Simulation summary

rev-vdW-DF2 run on Mo2N(001) slab (β phase, Mo/N termination) with MoNCl4 adsorbed (remark: some starts fell apart, so it may be short-lived) finished: shortest Mo-Mo bond length at the adsorbate/surface interface = 3.09 Å, minimum adsorbate–surface Cl–Mo distance = 2.42 Å, minimum adsorbate–surface N–Mo distance = 2.00 Å, largest Mo-Cl bond length inside the adsorbate = 2.76 Å, intra-adsorbate Mo–N bond length = 1.72 Å
rev-vdW-DF2 run on MoOF adsorbed on C-precovered Mo(110) with 8.9 C atoms per nm², 1.12 nm² cell (remark: the surface itself rearranges; the layer rearranges into a higher form than its reference, and a lower one may exist; an adsorbed state may be short-lived; the layer has a lower arrangement that the search missed; may include a further rebuilding of the surface) finished: shortest Mo-Mo bond length at the adsorbate/surface interface = 2.65 Å, minimum adsorbate–surface F–Mo distance = 2.17 Å, minimum adsorbate–surface O–Mo distance = 2.02 Å, intra-adsorbate Mo–F bond length = 2.49 Å, intra-adsorbate Mo–O bond length = 2.37 Å